Calculated properties

The (101) surface of Ta4PtNi (P4/mcc) (5.9 Å film) was studied in GGA-PBEsol, where its density of states within about 0.2 eV of the Fermi energy equals 1.094 states/eV per atom.